DFT results

When Ti2Mo2S7Se in P3m1, No. 156 is calculated with PBE, the DOS near E_F (about ±0.4 eV) is 0.259 states/eV per atom.
When tetragonal rutile vanadium dioxide (spin polarization neglected) is calculated with rSCAN, the DOS near E_F (about ±0.4 eV) is 0.785 states/eV per atom.
When NiCo3RuSi10 in Cm, No. 8 (under an applied pressure of 4 GPa) is calculated with LDA (remark: doubtful: the cells may differ in a second way, such as a distortion that only some of them made, so their differences needn't come from the stated change), the DOS near E_F (about ±0.4 eV) is 0.289 states/eV per atom.
When Hf5Si3 in P6_3/mcm, No. 193 is calculated with WC, the DOS near E_F (about ±0.4 eV) is 0.459 states/eV per atom.
We ran SCAN on VMoSSeTe2 in P3m1 (at 0.5 GPa) and found that its DOS near E_F (about ±0.4 eV) is 0.201 states/eV per atom, its spin polarisation in the vicinity of the Fermi level is -22.98 % and its largest on-site spin moment is 1.006 μ_B.
We ran RPBE on Al10TaW in P312, No. 149 (remark: doubtful) and found that its DOS near E_F (about ±0.4 eV) is 0.280 states/eV per atom.
We ran LDA on Mg2AsO5 in Pnnm, No. 58 (-3% strain applied along the [010] axis) (remark: doubtful) and found that its DOS near E_F (about ±0.4 eV) is 0.485 states/eV per atom.
When HfNb5N6 in P-6m2 (on the lattice of HfZr5N6) is calculated with PBEsol, the DOS near E_F (about ±0.4 eV) is 0.355 states/eV per atom.
We ran r2SCAN on Nb3Hf3C2N4 in Cm, No. 8 and found that its DOS near E_F (about ±0.4 eV) is 0.323 states/eV per atom and its relative energy vs. the C2/m ordering with 50% heteroatomic pairs is -5.096 meV/atom.
When Tl2Ba2CuO6 in Cmce is calculated with PBE+D3, the DOS near E_F (about ±0.4 eV) is 0.151 states/eV per atom.
We ran PBEsol on Ni3PdRu4Si4 in Pm, No. 6 and found that its DOS near E_F (about ±0.4 eV) is 0.716 states/eV per atom.
We ran LDA on TaSi5C3Ge3 in P3m1, No. 156 and found that its DOS near E_F (about ±0.4 eV) is 0.274 states/eV per atom.
We ran r2SCAN on Sb3B5N8 in P3m1, No. 156 and found that its DOS near E_F (about ±0.4 eV) is 0.081 states/eV per atom.
We ran PBE+D3 on CsSe2O6 in Fd-3m and found that its DOS near E_F (about ±0.4 eV) is 0.072 states/eV per atom.
When Al3PdNiNd in P6_3/mmc, No. 194 is calculated with PBE (remark: doubtful), the DOS near E_F (about ±0.4 eV) is 1.903 states/eV per atom and the spin polarisation in the vicinity of the Fermi level is 69.36 %.
We ran GFN1-xTB (tight binding) on Ti2W2S3Se5 in P3m1, No. 156 and found that its DOS near E_F (about ±0.4 eV) is 0.462 states/eV per atom.
When IrMoO5 in Pmma (+3.6% shear strain between [001] and [010]) is calculated with optB88-vdW, the DOS near E_F (about ±0.4 eV) is 0.401 states/eV per atom, the strain energy per atom is 3.055 meV/atom and the shear stress is 2.316 GPa.
We ran LDA on TaMn2 in P63/mmc and found that its DOS near E_F (about ±0.4 eV) is 1.431 states/eV per atom.
We ran PBE on RuMoN2 in Cmc2_1, No. 36 (ε_biax = -1% in the (001) plane) and found that its DOS near E_F (about ±0.4 eV) is 0.573 states/eV per atom, its strain energy per atom is 3.239 meV/atom and its ⟨σ_∥⟩ (tension positive) is -4.940 GPa.
When zirconium monogermanide in Cmcm, No. 63 is calculated with PW91, the DOS near E_F (about ±0.4 eV) is 0.411 states/eV per atom.
We ran r2SCAN+rVV10 on WNbTiN3 in Pm, No. 6 and found that its DOS near E_F (about ±0.4 eV) is 0.211 states/eV per atom.
We ran r2SCAN+rVV10 on Pt2Sn2SSe7 in P3m1, No. 156 and found that its DOS near E_F (about ±0.4 eV) is 0.128 states/eV per atom.
We ran LDA on W2MoReS8 in Pm and found that its DOS near E_F (about ±0.4 eV) is 0.326 states/eV per atom.
We ran LAK on ZrHf5N6 in P-6m2, No. 187 (-3% (0001) biaxial strain, out-of-plane dimension fixed) and found that its DOS near E_F (about ±0.4 eV) is 0.240 states/eV per atom.
We ran PBEsol on tetragonal pentatantalum trisilicide (ε_biax = +1.6% in the (001) plane) and found that its DOS near E_F (about ±0.4 eV) is 0.373 states/eV per atom, its strain energy per atom is 10.56 meV/atom and its ⟨σ_∥⟩ (tension positive) is 6.656 GPa.
When Al2V3Ti3C4 in P3m1, No. 156 (lattice fixed to that of Ti3Nb3Al2C4) is calculated with PBEsol, the DOS near E_F (about ±0.4 eV) is 0.441 states/eV per atom.
We ran optB88-vdW on AlB7N6P2 in Pm, No. 6 and found that its DOS near E_F (about ±0.4 eV) is 0.113 states/eV per atom.
When ordered Ba0.5Sr0.5Hg5 in P6/mmm, No. 191 is calculated with LDA, the DOS near E_F (about ±0.4 eV) is 0.423 states/eV per atom.
When CuMgO2 in P4mm, No. 99 (lattice fixed to that of MgSnO2) is calculated with revTPSS (remark: doubtful), the DOS near E_F (about ±0.4 eV) is 0.322 states/eV per atom.
When MoRu4NbC6 in P-6m2, No. 187 (+4.5% strain applied along the [0001] axis) is calculated with revTPSS, the DOS near E_F (about ±0.4 eV) is 0.547 states/eV per atom.
We ran PBEsol+D3(BJ) on AlB2As3 in P-3m1, No. 164 (under an applied pressure of 1.5 GPa) and found that its DOS near E_F (about ±0.4 eV) is 0.329 states/eV per atom.
When Mn3RuO8 in Pm, No. 6 (+1.6% strain applied along the [100] axis) is calculated with PBE (remark: not the ground state; doubtful), the DOS near E_F (about ±0.4 eV) is 0.230 states/eV per atom, the spin polarisation in the vicinity of the Fermi level is 33.86 %, the largest on-site spin moment is 2.785 μ_B, the strain energy per atom is 0.357 meV/atom and the uniaxial stress (tension positive) is 0.982 GPa.